Computed values

Within HSE06, Ta on Hf's site next to interstitial H in monoclinic HfO2 (space group P21/c) (charge -1, spin 1/2, about C1 symmetry, nucleus: Hf with 7 O at 2.01 to 2.28 Å, 3.9 Å from the atom with the most spin) (remark: hardly checked against measurements for such a metal; the isotropic part lacks core polarization) is found to have a ¹⁷⁷Hf isotropic hyperfine parameter a_iso of 6.96 MHz and an axial part (A∥ − A_iso)/2 of the ¹⁷⁷Hf hyperfine tensor of 0.40 MHz.